Computed values

| Crystal | System | Theory | Remark | Result |
|---|---|---|---|---|
| chlorinated (-111)-oriented slab of monoclinic HfO$_2$ with 9.2 × 10¹⁴ chlorine atoms per cm² | top Hf atom (originally bonded to 4 O and 3 Cl) carrying 2 CNCH3, 1.31 nm² surface cell | r²SCAN+rVV10 | a state may be metastable; includes the strain of a crowded layer | Bader charge of the Hf atom 2.53 e; total Bader charge of the ligands 0.18 e; outward displacement of the Hf atom 2.66 Å; length of the Hf atom's shortest bond to the surface 2.02 Å; number of the Hf atom's remaining bonds to the surface 4 |
| SiO$_2$(0001) (α-quartz, initially bare, Si-O-Si terminated) after O → 2 F substitution at 1.4 sites/nm² | removal of one surface atom as SiF4(g), 1.44 nm² surface cell | HSE06//r²SCAN+rVV10 | not checked against measurements; an upper bound | removal energy (at the easiest site found, with any ligands taken from the surface) 5.90 eV |